rev-vdW-DF2 gives germanium adatom on a free-standing trigonal-prismatic (2H) MoSe2 monolayer (remark: not checked against measurements) a formation energy when neutral (from diamond-structure Ge) of 2.60 eV.